compound	space group	theory	remark	ΔH_mix relative to Ti₂N₂O (C2/m) and Zr₂N₂O (C2/m) [meV per atom]
monoclinic Zr₃TiN₄O₂	Cm	r2SCAN+rVV10	doubtful: the cell and its end members may not have kept one structure	-6.047